Computed values

[r2SCAN ΔSCF on r2SCAN+rVV10 geometries] bare Cu(111) surface, surface Cu atom (bonded to 9 Cu, and to N of the adsorbate; 0.2 Å above the adsorbate-free surface's top heavy atom) beside intact adsorbed SiMe3(NH2), areal coverage of 1.14 per square nanometer (remark: its lab check passed, but had no case like this): Cu 2p3/2 core-level binding energy (CLBE, Fermi-level reference, aligned to one measured peak) = 932.49 eV, Cu 2p3/2 chemical shift referenced to the substrate's own Cu 2p3/2 line = -0.32 eV, ΔBE_initial(Cu 2p3/2) vs. substrate peak = -0.25 eV, core-hole screening contribution to the Cu 2p3/2 BE shift relative to the substrate signal = -0.07 eV